monoclinic GeHfSiZr (#6) by PET-MAD-S 1.6 (machine-learned potential) → shear modulus (Hill average) 76.51 GPa, Young's modulus (Hill average) 191.6 GPa
rutile hafnia, +1% uniaxial strain along [110] by PBEsol → electron effective mass 0.73 electron masses
TaNbMo2S8 (Pm), -2.4% uniaxial strain along [010] by rev-vdW-DF2 → computed band gap 0.00 eV
orthorhombic GeMoSi5W2 (#42), +1.6% biaxial strain in the (001) plane by LDA → volume 13.7 Å³ per atom